We ran MACE-MPA-0 (machine-learned potential) on FeCoB2 in Pmn21 (remark: without LO-TO splitting) and found that its highest zone-center phonon is 709 cm-1.
We ran PBE+D3(BJ) on Sn2S3Te in Pm, monoclinic and found that its density of states within about 0.4 eV of the Fermi level is 0.171 states/eV per atom.